Simulation summary

Formula	System	Functional	Remark	Result
reaction Cu(cyclo[CCHCHCHCH])(P(CH3)3)* → Cu(P(CH3)3)* + cyclo[CCHCHCHCH]* on Al/Cu-terminated η2-CuAl(001) (axes b < c < a)	-	harmonic transition-state theory on RPBE//rev-vdW-DF2	-	log10 k$_{f}$(200 °C) in s⁻¹ 5.2; log10 k$_{f}$(300 °C) in s⁻¹ 6.5; log10 k$_{f}$(400 °C) in s⁻¹ 7.5; log10(k$_{rev}$/s⁻¹) at 300 °C, per site at unit coverages 3.6
dissociation of adsorbed H$_{2}$O to adsorbed OH and H on Ir(211) with 1.6 preadsorbed acetylacetonate ligands per nm²	1.82 nm² cell, acac: acetylacetonate	harmonic transition-state theory on rev-vdW-DF2	this method missed its lab check on clean surfaces' barriers; the layer rearranges into a lower form than its reference; the layer has a lower arrangement that the search missed; counts from the reactant's rearranged layer; the top may be too high, as its layer is in a higher form than the reactant's; the search may have missed a lower arrangement of the layer	log10 k$_{f}$(200 °C) in s⁻¹ 6.7; log10 k$_{f}$(300 °C) in s⁻¹ 7.8; log10 k$_{f}$(400 °C) in s⁻¹ 8.6
reaction Al(acac)Cl* → AlCl* + acac* on Al-terminated Ni2Al3(10-11)	acac: acetylacetonate	harmonic transition-state theory on RPBE//rev-vdW-DF2	no saddle was found on the path	log10 k$_{f}$(200 °C) in s⁻¹ 4.1; log10 k$_{f}$(300 °C) in s⁻¹ 6.0; log10 k$_{f}$(400 °C) in s⁻¹ 7.3; log10(k$_{rev}$/s⁻¹) at 300 °C, per site at unit coverages 5.5
HCOOH* → HCOO* + H* on Mo(321) precovered with 10.8 F/nm²	1.11 nm² cell	harmonic transition-state theory on optB88-vdW//rev-vdW-DF2	the same calculation in rev-vdW-DF2 missed its lab check on clean surfaces' barriers	log10 k$_{f}$(200 °C) in s⁻¹ 7.0; log10 k$_{f}$(300 °C) in s⁻¹ 8.1; log10 k$_{f}$(400 °C) in s⁻¹ 8.8; log10(k$_{rev}$/s⁻¹) at 300 °C, per site at unit coverages 3.1
the reaction Ni(CH3CH(CH2)NCHCHNCH(CH3)CH3)(iPr-dad)* → Ni(iPr-dad)* + CH3CH(CH2)NCHCHNCH(CH3)CH3* on Al-terminated NiAl(100)	iPr-dad: 1,4-diisopropyl-1,4-diazabutadiene	harmonic transition-state theory on optB88-vdW//rev-vdW-DF2	the same calculation in rev-vdW-DF2 missed its lab check on barriers; the saddle has no imaginary mode on a rigid slab; DFT didn't follow the whole path	log10 k$_{f}$(200 °C) in s⁻¹ 4.6; log10 k$_{f}$(300 °C) in s⁻¹ 6.0; log10 k$_{f}$(400 °C) in s⁻¹ 7.0; log10(k$_{rev}$/s⁻¹) at 300 °C, per site at unit coverages -3.7
the reaction Ru(Me-amd)2(CO)2* → Ru(Me-amd)(CO)2* + Me-amd* on Al-terminated RuAl(100) precovered with 1.9 Me-amd per nm²	1.61 nm² cell, Me-amd: N,N'-dimethylacetamidinate	harmonic transition-state theory on rev-vdW-DF2	this method missed its lab check on clean surfaces' barriers; DFT didn't follow the whole path; may be too fast, as any rise to the separated fragments isn't counted	log10 k$_{f}$(200 °C) in s⁻¹ 5.9; log10 k$_{f}$(300 °C) in s⁻¹ 7.1; log10 k$_{f}$(400 °C) in s⁻¹ 7.9
surface reaction SiH$_{2}$I$_{2}$(a) → SiH$_{2}$I(a) + I(a) on the Si termination of tetragonal MoSi$_{2}$(112) in the presence of 5.6 preadsorbed I atoms per nm²	1.24 nm² cell	harmonic transition-state theory on rev-vdW-DF2	this method missed its lab check on clean surfaces' barriers; the surface itself rearranges; the barrier may be far too high, as the path may not begin at the reactant's lowest pose; the layer rearranges into a higher form than its reference, and a lower one may exist; the search may have missed a lower arrangement of the layer	log10 k$_{f}$(200 °C) in s⁻¹ -0.7; log10 k$_{f}$(300 °C) in s⁻¹ 1.5; log10 k$_{f}$(400 °C) in s⁻¹ 3.1
elementary step H$_{2}$* + I* → HI* + H* on HfN(100) with mixed Hf/N termination	-	harmonic transition-state theory on optB88-vdW//rev-vdW-DF2	the same calculation in rev-vdW-DF2 missed its lab check on barriers; freeing the products takes more than this barrier; the path's real top is probably higher; only an estimate, as no saddle converged; a reactant or product has no intact minimum	200 °C forward rate constant per site at unit coverages, log10(k/s⁻¹) -8.4; 300 °C forward rate constant per site at unit coverages, log10(k/s⁻¹) -4.9; 400 °C forward rate constant per site at unit coverages, log10(k/s⁻¹) -2.4
surface step Zr(C$_{2}$H$_{5}$)Br$_{3}$* + H* → ZrBr$_{3}$* + C$_{2}$H$_{6}$* on the Al-terminated (110) surface of D0_23 ZrAl$_{3}$	-	harmonic transition-state theory on RPBE//rev-vdW-DF2	-	200 °C forward rate constant per site at unit coverages, log10(k/s⁻¹) 6.8; 300 °C forward rate constant per site at unit coverages, log10(k/s⁻¹) 8.0; 400 °C forward rate constant per site at unit coverages, log10(k/s⁻¹) 8.9; log10(k$_{rev}$/s⁻¹) at 300 °C, per site at unit coverages 3.6
reaction RhCl3* → RhCl2* + Cl* on Si-terminated MnP-type RhSi(011) (axes b < a < c) precovered with 12.6 Si per nm²	periodic surface cell of 1.58 square nanometres	harmonic transition-state theory on rev-vdW-DF2	this method missed its lab check on clean surfaces' barriers; the surface itself rearranges; the layer rearranges into a higher form than its reference, and a lower one may exist; it may split as it lands; the search may have missed a lower arrangement of the layer; only an estimate, as no saddle converged; may be too fast, as any rise to the separated fragments isn't counted	log10 k$_{f}$(200 °C) in s⁻¹ 8.1; log10 k$_{f}$(300 °C) in s⁻¹ 8.8; log10 k$_{f}$(400 °C) in s⁻¹ 9.3
cyclo[CH(SiCl$_{3}$)CHCHCHCH]* -> (Cp)* + SiCl$_{3}$* on Si-terminated Mo$_{5}$Si$_{3}$(110)	-	harmonic transition-state theory on RPBE//rev-vdW-DF2	-	log10 k$_{f}$(200 °C) in s⁻¹ -9.9; log10 k$_{f}$(300 °C) in s⁻¹ -5.7; log10 k$_{f}$(400 °C) in s⁻¹ -2.8; log10(k$_{rev}$/s⁻¹) at 300 °C, per site at unit coverages -4.3; log10 of the reactive sticking coefficient at 300 °C -23.1
CHCHNH$_{2}$(ads) → CHCHNH(ads) + H(ads) on CoSi$_{2}$(110) with mixed Co/Si termination	-	harmonic transition-state theory on rev-vdW-DF2	this method missed its lab check on barriers	log10 k$_{f}$(200 °C) in s⁻¹ 5.0; log10 k$_{f}$(300 °C) in s⁻¹ 6.6; log10 k$_{f}$(400 °C) in s⁻¹ 7.7; log10(k$_{rev}$/s⁻¹) at 300 °C, per site at unit coverages 1.4